Computed values

Task: estimate the r²SCAN result for a Ga atom (bonded to 4 O at 1.80 to 1.88 Å) (the higher in coupling of 2 such) in a-Ga-Zn-O (cation ratio Ga:Zn = 5:1) (defect-free quenched configuration #4) (remark: such values missed their lab check; a learned potential made the glass).
Answer: NQCC C_Q for Ga-71 26.9 MHz and quadrupolar asymmetry 0.66

Task: estimate the HSE06 on r²SCAN geometries result for a Ga atom (bonded to 5 O at 1.86 to 2.03 Å) in amorphous In-Ga oxide (In:Ga = 1:5) (defect-free, quenched sample 4) (remark: such values missed their lab check; a learned potential made the glass).
Answer: NQCC C_Q for Ga-71 -13.0 MHz